DFT results

1. Ba3 Ca2 Sr1 in P4/mmm, (110)-oriented surface, 9.9 Å thick film: PET-OMat-S (machine-learned potential) surface energy 0.24 J/m²
2. TiPtAu in I4mm, (110) surface, 11.8 Å film: HSE06 (remark: doubtful: it includes the strain energy of another functional's geometry) surface energy 1.60 J/m²